First-principles data

Within r2SCAN+rVV10, the etch step (*O)2SiF2 + CF4(g) → (*O)SiF3 + *OCF3 (CF4 breaking the Si-O back bond; once the site has reacted with 1 HF) on a-SiO₂ surface at a coverage of 4.1 F nm⁻² (at the Si atom initially bonded to two F (1.56, 1.57 Å) and two O (1.60, 1.60 Å), 1.60 Å bond cleaved, 1.45 nm² surface cell) (remark: one patch of a glass that a learned potential made; one site of one small amorphous model; the surface is metastable, as it has a lower form) is found to have a zero-point correction to the activation barrier (from the adsorbed state) of -0.02 eV, a zero-point correction to the transition-state energy (relative to the separated reactants) of 0.00 eV, a zero-point correction to the adsorption energy before reaction of 0.02 eV and a zero-point correction to the reaction energy (from the separated reactants to the product) of 0.02 eV.